α-cristobalite SiO2(101) with a single-silanol density of 4.9 nm⁻², band of the O-H stretch of weakly hydrogen-bonded OH bonded to Si (the higher in wavenumber of 2 such; 2 modes per cell) at the reacting site before the step O-H* + Hf(MeCp)2Me(OMe) → O-Hf(MeCp)2Me* + MeOH, cell area 1.6 nm²
functional: rev-vdW-DF2
remark: not checked against measurements
IR intensity per cell from the dynamic dipole normal to the surface: 7.2 km/mol